DFT results

Task: estimate the HSE result for a vacancy of Ga next to interstitial H in InGaZnO4 (P2/m) (with its cations ordered, net spin 0 μB at charge 0 and 1 μB at charge -1, in a metastable form at charge 0) (remark: one charge is never the lowest (negative U); a lower electronic state was found; one charge would lose its carrier to a band).
Answer: mass-weighted displacement ΔQ between the charge states (0/-1) 3.00 amu^½ Å and largest displacement of an atom between the charge states (0/-1) 0.18 Å

Task: estimate the B2GP-PLYP-D3(BJ)//ωB97X-D3(BJ) result for the gas-phase ion-pair formation e⁻ + InCl3(NH3) → InCl3⁻ + NH3⁺ + e⁻ (remark: not checked against measurements).
Answer: thermochemical threshold energy at 0 K 8.87 eV